crystal; space group; theory; result; experiment
orthorhombic BaGeRh; Pnma; DFT (r2SCAN); "density 6.32 g/cc; cohesive energy (E_coh) 4.49 eV per atom; DOS at the Fermi level 0.25 per eV per atom"; -
trigonal H2O6P2Ti; P-3; r²SCAN+rVV10; "density 2.76 g/cc; cohesive energy (E_coh) 5.26 eV per atom"; -
orthorhombic Ag2Ba; Imma; DFT (PBEsol); "density 7.31 g/cc; DOS at the Fermi level 0.34 per eV per atom"; -
hexagonal I2Pb; P6_3/mmc; r²SCAN+rVV10; "density 6.11 g/cc; energy relative to competing phases 82 meV per atom; cohesive energy (E_coh) 2.65 eV per atom"; I2Pb (P-3m1): density = 6.16 g/cm³ (specific gravity), cohesive energy = 139.7 kcal/mol